Within RPBE//r2SCAN+rVV10, the etch step (*O)Si(OH)3 + H2O(g) + H2O(g) → *OH + H2O(g) + Si(OH)4(g) (H2O breaking the last Si-O back bond, with a second H2O as the proton's relay; once the site has reacted with 2 H2O) on α-quartz SiO2(10-10) with 7.6 × 10¹⁴ vicinal silanols cm⁻² (1.31 nm² surface cell) (remark: not checked against measurements; a better way to the gas may need less; other bonds change too) is found to have a desorption energy of both gaseous products of 0.40 eV.
The etch step (*Ge)GeF3 + HF(g) + HF(g) → *GeH + GeF4(g) + HF(g) (HF breaking the last Ge-Ge back bond, with a second HF as the proton's relay; once the site has reacted with 2 HF) on H/Ge(111) at a coverage of one H on every top-layer Ge atom (1.25 nm² surface cell) was studied in RPBE//r2SCAN+rVV10 (remark: not checked against measurements; a better way to the gas may need less; may include the relief of strain in an etched pit; other bonds change too; the product probably lies well above its usual form), where its desorption energy of both gaseous products equals -0.28 eV.